TiFeN (space group P4/nmm, tetragonal) (spins up-up-down-down) was studied in HSE, where its net magnetic moment μ equals 0.03 Bohr magnetons per atom. FeAl (iron monoaluminide) (space group Pm-3m, cubic) (+2% uniaxial strain along [110]) was studied in MS0 (remark: doubtful: the cells may be in different spin or electronic states, so their differences needn't come from the stated change), where its net magnetic moment μ equals 0.38 Bohr magnetons per atom. Within HSE, Y2CoAuO6 (space group R-3) is found to have a net magnetic moment μ of 0.20 Bohr magnetons per atom. MnAg3Se4 (space group I-42m) (spins alternating (101) planes) was studied in r²SCAN, where its net magnetic moment μ equals 0.00 Bohr magnetons per atom. ordered Hf0.75Ti0.25Fe2 (space group R3m, rhombohedral) (-1.5% biaxial strain in the (10-10) plane) was studied in r²SCAN (remark: doubtful), where its net magnetic moment μ equals 1.19 Bohr magnetons per atom. Within GGA-PBEsol, Fe4PtNi (space group P6/mmm) (+1% biaxial strain in the (0001) plane) is found to have a net magnetic moment μ of 1.43 Bohr magnetons per atom. Within GGA-PBEsol, BaCaRh2O8 (space group C2) is found to have a net magnetic moment μ of 0.17 Bohr magnetons per atom. Within HSE, VF3 (vanadium trifluoride) (space group Pm-3m, cubic) (spins up-up-down-down) is found to have a net magnetic moment μ of 0.00 Bohr magnetons per atom. ScCo5 (space group P6/mmm, hexagonal) was studied in GGA-PBEsol, where its net magnetic moment μ equals 1.13 Bohr magnetons per atom. Sr3MnN3 (space group P63/m, hexagonal) (spins ferromagnetic) was studied in vdW-DF-cx, where its net magnetic moment μ equals 0.17 Bohr magnetons per atom. TiMnIrPd (space group P42/mmc, tetragonal) was studied in r²SCAN, where its net magnetic moment μ equals 0.95 Bohr magnetons per atom. Within GGA-PBEsol, FeIn5 (space group I4/mcm, tetragonal) is found to have a net magnetic moment μ of 0.29 Bohr magnetons per atom. Within r²SCAN, Sc2Ni11AuIn2 (space group I4/mmm, tetragonal) is found to have a net magnetic moment μ of 0.12 Bohr magnetons per atom. Ni4P2O9 (space group Pnma, orthorhombic) was studied in GGA-PBEsol, where its net magnetic moment μ equals 0.40 Bohr magnetons per atom. HfFe5 (space group F-43m, cubic) (+1% biaxial strain in the (001) plane) was studied in LDA, where its net magnetic moment μ equals 1.54 Bohr magnetons per atom. Eu2O2Se (space group P-3m1) (+4.5% uniaxial strain along [11-20]) was studied in GGA-PBEsol, where its net magnetic moment μ equals 2.40 Bohr magnetons per atom. Within MVS, Fe4PdAl5 (space group P4/mmm, tetragonal) is found to have a net magnetic moment μ of 0.80 Bohr magnetons per atom. MoAu5 (space group P2/m, monoclinic) (-0.8% biaxial strain in the (001) plane) was studied in r²SCAN, where its net magnetic moment μ equals 0.00 Bohr magnetons per atom. PuAl3 (space group Pm-3m) was studied in r2SCAN+SOC (remark: not the ground state; doubtful), where its net magnetic moment μ equals 1.27 Bohr magnetons per atom. Within TM, Co3PtCu (space group R3m) (at 2.5 GPa) is found to have a net magnetic moment μ of 1.09 Bohr magnetons per atom. Within GGA-PBEsol, Co4Pt5Cu (space group P4/mmm) (+3% biaxial strain in the (001) plane) is found to have a net magnetic moment μ of 0.96 Bohr magnetons per atom. Within GGA-PBEsol, FeRu7 (space group Fm-3m, cubic) is found to have a net magnetic moment μ of 0.17 Bohr magnetons per atom. Within GGA-PBEsol, TiMnCo4 (space group F-43m) (+3% biaxial strain in the (001) plane) is found to have a net magnetic moment μ of 1.37 Bohr magnetons per atom. Within HSE12s, CrTe (chromium(II) telluride) (space group I-4m2, tetragonal) (remark: not the ground state) is found to have a net magnetic moment μ of 0.00 Bohr magnetons per atom. In the lab, CrTe (P63/mmc) shows a saturation moment per atom of 1.25 μB.